{"formula": "Sn3Si", "sg": "P3m1", "case": "(11-20) surface, 8.8 Å film, hydrogen-capped", "xc": "PBEsol", "electron affinity (EA) [eV]": 3.55}
{"formula": "InGaTe2", "case": "2D sheet", "xc": "PBEsol", "remark": "doubtful", "electron affinity (EA) [eV]": 3.92}
{"formula": "CSi3", "sg": "P3m1", "case": "(11-20) surface, 6.7 Å film", "xc": "PBE", "electron affinity (EA) [eV]": 4.43}
{"formula": "zinc-blende SnC", "case": "(110) surface, 10.7 Å slab, dangling bonds saturated with H", "xc": "PBE", "electron affinity (EA) [eV]": 3.04}
{"formula": "Sn4Se5S3", "sg": "Cm, No. 8", "case": "2D sheet, 2-layer", "xc": "LDA", "remark": "doubtful", "electron affinity (EA) [eV]": 5.67}
{"formula": "ReAg2Cl6", "sg": "R-3, No. 148", "case": "2D sheet, 2-layer", "xc": "HSE06@PBE", "electron affinity (EA) [eV]": 4.74}
{"formula": "α-NaFeO2-type SrHfN2", "case": "(11-20) surface, t_film = 4.9 Å", "xc": "HSE06@PBE", "electron affinity (EA) [eV]": 2.11}
{"formula": "WSeTe", "sg": "P6_3mc, No. 186", "case": "2D sheet, 2-layer", "xc": "HSE06", "remark": "doubtful", "electron affinity (EA) [eV]": 3.08}
{"formula": "ZnHgSSe", "sg": "P3m1", "case": "(11-20) surface, 6.2 Å film", "xc": "HSE06", "electron affinity (EA) [eV]": 4.00}
{"formula": "monoclinic ZrO2", "sg": "P2_1/c, No. 14", "case": "(001) surface, t_film = 7.8 Å", "xc": "PBEsol", "electron affinity (EA) [eV]": 3.31, "experimental value": "ZrO2 (phase not stated): electron affinity 2.4 eV"}
{"formula": "InGaSe2", "case": "sheet", "xc": "PBEsol+D3", "remark": "doubtful", "electron affinity (EA) [eV]": 3.56}
{"formula": "ilmenite-type LiTaO3", "case": "(0001) surface, t_film = 14.5 Å", "xc": "PBE", "electron affinity (EA) [eV]": 2.20}
{"formula": "Ga2AlSb3", "sg": "P3m1, No. 156", "case": "(11-20) surface, t_film = 8.8 Å", "xc": "PBEsol", "electron affinity (EA) [eV]": 3.82}
{"formula": "BN", "case": "2D sheet", "xc": "PBE+D3", "electron affinity (EA) [eV]": 1.39}
{"formula": "In3Al2As4Sb", "sg": "Cm", "case": "(010) surface, 8.5 Å film", "xc": "PBE", "electron affinity (EA) [eV]": 3.98}
{"formula": "WS2", "case": "2D sheet", "xc": "r2SCAN", "electron affinity (EA) [eV]": 4.03}
{"formula": "WMoS4", "sg": "Pmmn", "case": "sheet, 1 layer", "xc": "PBE", "electron affinity (EA) [eV]": 3.98}
{"formula": "GeSiN2O", "sg": "Cc", "case": "(010) surface, 8.6 Å film", "xc": "PBE", "electron affinity (EA) [eV]": 4.31}
{"formula": "Ga3InN4", "sg": "Cm", "case": "(010) surface, 6.6 Å film", "xc": "PBE", "electron affinity (EA) [eV]": 4.46}
{"formula": "alpha-GeTe", "sg": "R3m", "case": "(11-20) surface, 12.5 Å film", "xc": "HSE06@PBE", "electron affinity (EA) [eV]": 3.91, "experimental value": "GeTe (R3m): electron affinity 4.2 eV (2e+20 carriers per cm³, from Al-Al2O3-GeTe junction, tunnelling)"}
{"formula": "ScGaAlN3", "sg": "Imm2, No. 44", "case": "(010) surface, t_film = 6.5 Å", "xc": "PBEsol", "electron affinity (EA) [eV]": 2.66}
{"formula": "CuPt-ordered Ga2PAs", "case": "(11-20) surface, t_film = 6.0 Å", "xc": "HSE06@PBE", "electron affinity (EA) [eV]": 4.58}
{"formula": "In2CTe", "sg": "R3m, No. 160", "case": "(11-20) surface, t_film = 6.0 Å", "xc": "PBE+D4", "electron affinity (EA) [eV]": 4.35}
{"formula": "NaInTe2", "sg": "I4/mcm, No. 140", "case": "(101) surface, t_film = 8.1 Å", "xc": "PBE0@PBE", "electron affinity (EA) [eV]": 3.32}